First-principles data

Li2MgSiS2Te2 (C2)
functional: SG4
remark: without LO-TO splitting
top optical phonon: 509 cm-1

cubic Laves phase Ir2U
functional: PBEsol
remark: without LO-TO splitting
top optical phonon: 254 cm-1

hcp Ni (P63/mmc), -1% biaxial strain in the (10-10) plane
functional: MACE-MPA-0 (machine-learned potential)
remark: without LO-TO splitting
top optical phonon: 296 cm-1

tetragonal Al4CoRu3La2 (P-4m2)
functional: PBEsol
remark: without LO-TO splitting
top optical phonon: 388 cm-1

orthorhombic Ir5Fe2Si (Pbam)
functional: PBEsol
remark: not the ground state; without LO-TO splitting
top optical phonon: 399 cm-1

tetragonal ZnInCaSi2 (I-4m2)
functional: PBEsol
remark: without LO-TO splitting
top optical phonon: 434 cm-1

trigonal Pt2Ni7 (P-31m)
functional: MACE-MPA-0 (machine-learned potential)
remark: without LO-TO splitting
top optical phonon: 259 cm-1

tetragonal AlInB2P4 (I-42m)
functional: MACE-MPA-0 (machine-learned potential)
remark: without LO-TO splitting
top optical phonon: 454 cm-1